Simulation summary

ZrHfCTe (space group P6₃mc), iodine substitutional on tellurium (ITe), 1 in every 8 substituted
functional: DFT (r2SCAN)
a-axis lattice constant: 3.544 Å
unit-cell parameter c: 13.22 Å
average distance from the dopant site to its 6 nearest neighbors: 3.009 Å
change in average atomic volume: 0.490 %

In₅Zn₂Zr₄ (space group P2/m)
functional: DFT (r2SCAN)
a-axis lattice constant: 7.502 Å
cell length b: 3.213 Å
unit-cell parameter c: 9.552 Å
ρ_calc: 7.742 g/cm³
avg. NN distance r_NN: 2.809 Å
lattice parameter β (conventional cell): 94.79 deg

Al₅Pd (space group I4/mcm), indium substitutional on palladium (InPd), 1 in every 8 substituted
functional: DFT (r2SCAN)
a-axis lattice constant: 6.364 Å
unit-cell parameter c: 10.14 Å
average distance from the dopant site to its 10 nearest neighbors: 2.795 Å
change in average atomic volume: 1.908 %

AlIn₅N₅As (space group P1)
functional: DFT (r2SCAN)
a-axis lattice constant: 3.535 Å
cell length b: 6.248 Å
unit-cell parameter c: 9.569 Å